First-principles data

[r²SCAN] AlPuO3 (aluminum plutonium oxide) in Pm-3m, cubic: distance to the convex hull = 23 meV atom⁻¹, cohesive energy E_c = 6.48 eV per atom, mass density = 10.09 g cm⁻³, energy of formation including the spin-orbit interaction = -3.378 eV per atom
[r²SCAN] Sr-Mg-Zn compound SrMg2Zn3 in Cmcm, orthorhombic: minimum Zn–Zn interatomic distance = 2.46 angstrom, d_NN(Mg–Zn) = 2.72 angstrom, d_NN(Sr–Zn) = 3.36 angstrom
[r²SCAN] Co-Al compound Co14Al in P42/mnm, tetragonal: enthalpy of formation = 0.02 eV per atom
[r²SCAN] ordered PdSn0.75Ge0.25 in Pm, monoclinic, 119Sn Mössbauer spectroscopy: average Mössbauer isomer shift (IS) referenced to CaSnO3 or SnO2 = 1.95 mm/s